Calculated properties

## Ta₃As₂Te₂ (space group R-3m)
r²SCAN results
magnetization M: 0.0 Bohr magnetons per atom